Task: estimate the r2SCAN result for La2MgPt4Si3 [P-4m2, No. 115].
Answer: elastic constant C11 211 GPa, elastic constant C12 77.5 GPa, elastic constant C13 115 GPa, elastic constant C33 191 GPa, elastic constant C44 58.3 GPa and elastic constant C66 16.3 GPa